First-principles data

formula  symmetry  system  functional  remark  aluminum-27 A-tensor principal value closest to zero [MHz]  intermediate-magnitude principal value of the ²⁷Al hyperfine tensor [MHz]  ²⁷Al principal hyperfine constant Aii (largest in magnitude) [MHz]
α-Al2O3  R-3c  C–vacancy complex (C_Al–V_Al), charge 0, spin 1, about C1 symmetry, nucleus: Al with 6 O at 1.81 to 2.05 Å, 4.23 Å from the atom with the most spin  DFT-HSE06  the ground state is unsure; the isotropic part lacks core polarization  -9.80  -11.1  -11.3